First-principles data

r²SCAN gives CaNiPdP2 in I-4m2 a volume-normalized absorption cross section of a small nanosphere in water (400–700 nm) of 17 μm²/μm³ and a volume-normalized absorption cross section of a small nanosphere in water (700–1350 nm) of 10 μm²/μm³.

r²SCAN predicts that ScIr2Si2 in I4/mmm has a volume-normalized absorption cross section of a small nanosphere in water (400–700 nm) of 17 μm²/μm³ and a volume-normalized absorption cross section of a small nanosphere in water (700–1350 nm) of 5.6 μm²/μm³.

r²SCAN+rVV10 gives Ba3Sr2Au4Zn2 in P-3m1 a volume-normalized absorption cross section of a small nanosphere in water (400–700 nm) of 47 μm²/μm³ and a volume-normalized absorption cross section of a small nanosphere in water (700–1350 nm) of 5.4 μm²/μm³.

r²SCAN gives V2RuN in P63/mmc, hexagonal a volume-normalized absorption cross section of a small nanosphere in water (400–700 nm) of 7.6 μm²/μm³ and a volume-normalized absorption cross section of a small nanosphere in water (700–1350 nm) of 2.7 μm²/μm³.

r²SCAN predicts that AcCd5 in P6/mmm, hexagonal has a volume-normalized absorption cross section of a small nanosphere in water (400–700 nm) of 12 μm²/μm³ and a volume-normalized absorption cross section of a small nanosphere in water (700–1350 nm) of 3.7 μm²/μm³.

r²SCAN predicts that Nb3Ni20B6 in Fm-3m, cubic has a volume-normalized absorption cross section of a small nanosphere in water (400–700 nm) of 12 μm²/μm³ and a volume-normalized absorption cross section of a small nanosphere in water (700–1350 nm) of 3.5 μm²/μm³.

r²SCAN gives Mg3Ag4Ga2 in C2/m, monoclinic a volume-normalized absorption cross section of a small nanosphere in water (400–700 nm) of 10 μm²/μm³ and a volume-normalized absorption cross section of a small nanosphere in water (700–1350 nm) of 3.7 μm²/μm³.

r²SCAN gives Mg3ZrPt4 in Pmma, orthorhombic a volume-normalized absorption cross section of a small nanosphere in water (400–700 nm) of 16 μm²/μm³ and a volume-normalized absorption cross section of a small nanosphere in water (700–1350 nm) of 4.4 μm²/μm³.

r²SCAN gives Sr2Pd5P2 in P4/mmm, tetragonal a volume-normalized absorption cross section of a small nanosphere in water (400–700 nm) of 22 μm²/μm³ and a volume-normalized absorption cross section of a small nanosphere in water (700–1350 nm) of 5.5 μm²/μm³.

r²SCAN predicts that HfZr3CN3 in Pm-3m has a volume-normalized absorption cross section of a small nanosphere in water (400–700 nm) of 45 μm²/μm³ and a volume-normalized absorption cross section of a small nanosphere in water (700–1350 nm) of 1.9 μm²/μm³.

r²SCAN predicts that Ti5Pd4P4 in I4/m, tetragonal has a volume-normalized absorption cross section of a small nanosphere in water (400–700 nm) of 15 μm²/μm³ and a volume-normalized absorption cross section of a small nanosphere in water (700–1350 nm) of 5.0 μm²/μm³.

r²SCAN predicts that PdPtAu6 in P4/mmm has a volume-normalized absorption cross section of a small nanosphere in water (400–700 nm) of 19 μm²/μm³ and a volume-normalized absorption cross section of a small nanosphere in water (700–1350 nm) of 5.4 μm²/μm³.

r²SCAN gives Ti5Rh4Zn in P4/mmm, tetragonal a volume-normalized absorption cross section of a small nanosphere in water (400–700 nm) of 13 μm²/μm³ and a volume-normalized absorption cross section of a small nanosphere in water (700–1350 nm) of 6.4 μm²/μm³.

r²SCAN+rVV10 gives La10Ga5Br4 in I4/mcm, tetragonal a volume-normalized absorption cross section of a small nanosphere in water (400–700 nm) of 21 μm²/μm³ and a volume-normalized absorption cross section of a small nanosphere in water (700–1350 nm) of 5.6 μm²/μm³.

r²SCAN gives La2MgIr4Sn3 in P-4m2 a volume-normalized absorption cross section of a small nanosphere in water (400–700 nm) of 15 μm²/μm³ and a volume-normalized absorption cross section of a small nanosphere in water (700–1350 nm) of 6.1 μm²/μm³.

r²SCAN gives Y2Rh3IrP4 in P-4m2, tetragonal a volume-normalized absorption cross section of a small nanosphere in water (400–700 nm) of 14 μm²/μm³ and a volume-normalized absorption cross section of a small nanosphere in water (700–1350 nm) of 6.0 μm²/μm³.

r²SCAN+rVV10 predicts that BaMgAs2 in I4/mmm, tetragonal has a volume-normalized absorption cross section of a small nanosphere in water (400–700 nm) of 12 μm²/μm³ and a volume-normalized absorption cross section of a small nanosphere in water (700–1350 nm) of 17 μm²/μm³.

r²SCAN gives Cu3Si (tricopper silicide) in Pmm2, orthorhombic a volume-normalized absorption cross section of a small nanosphere in water (400–700 nm) of 17 μm²/μm³ and a volume-normalized absorption cross section of a small nanosphere in water (700–1350 nm) of 3.8 μm²/μm³.

r²SCAN gives TiRh6Zn5 in Cmmm, orthorhombic a volume-normalized absorption cross section of a small nanosphere in water (400–700 nm) of 13 μm²/μm³ and a volume-normalized absorption cross section of a small nanosphere in water (700–1350 nm) of 6.4 μm²/μm³.

r²SCAN gives YNiAl2 in Cmmm, orthorhombic a volume-normalized absorption cross section of a small nanosphere in water (400–700 nm) of 24 μm²/μm³ and a volume-normalized absorption cross section of a small nanosphere in water (700–1350 nm) of 6.1 μm²/μm³.

r²SCAN gives LaRh4Sn6 in I-42m a volume-normalized absorption cross section of a small nanosphere in water (400–700 nm) of 11 μm²/μm³ and a volume-normalized absorption cross section of a small nanosphere in water (700–1350 nm) of 4.3 μm²/μm³.

r²SCAN predicts that Ir2FeAl in P4/mmm, tetragonal has a volume-normalized absorption cross section of a small nanosphere in water (400–700 nm) of 9.5 μm²/μm³ and a volume-normalized absorption cross section of a small nanosphere in water (700–1350 nm) of 5.2 μm²/μm³.

r²SCAN gives Ni3Ir2 in R-3m, rhombohedral a volume-normalized absorption cross section of a small nanosphere in water (400–700 nm) of 10 μm²/μm³ and a volume-normalized absorption cross section of a small nanosphere in water (700–1350 nm) of 2.8 μm²/μm³.

r²SCAN predicts that BaNiZn3 in Pm-3m, cubic has a volume-normalized absorption cross section of a small nanosphere in water (400–700 nm) of 14 μm²/μm³ and a volume-normalized absorption cross section of a small nanosphere in water (700–1350 nm) of 7.3 μm²/μm³.